r²SCAN+rVV10 gives intermetallic InBi (P4/nmm, #129) a crystallographic density Dx of 8.79 g/cc, a ΔE vs. competing phases of 12 meV/atom, a cohesive energy per atom of 2.61 eV per atom and a density of states at the Fermi level of 0.19 per eV per atom.

r²SCAN+rVV10 predicts that YSeS (Immm, #71) has a volume of 23.6 Å³/atom.